Within SCAN, a film with its surfaces parallel to the (111) planes of Li$_2$Te (around 11 angstroms thick, outermost lithium swapped out for copper) is found to have a computed direct gap E$_g$,dir of 1.115 eV.
Within HSE06@PBE, a (110) slab of chalcopyrite GaP$_{0.5}$As$_{0.5}$ (13.7 Å slab) is found to have a computed direct gap E$_g$,dir of 1.907 eV. When GaP0.5As0.5 (alloy, F-43m) is measured, the smallest direct gap is 2.04 eV (polycrystal, 1e+17 carriers per cm³, 300 K, electroreflectance).
Within HSE06@PBE, a (11$\bar{2}$0) slab of trigonal Y$_2$O$_2$S (7.6 Å slab) is found to have a computed direct gap E$_g$,dir of 3.811 eV.
A (100) slab of tetragonal HgCd$_2$SeTe$_2$ [I$\bar{4}$m2, tetragonal] (6.9 Å slab) was studied in GGA-PBE, where its computed direct gap E$_g$,dir equals 0.975 eV.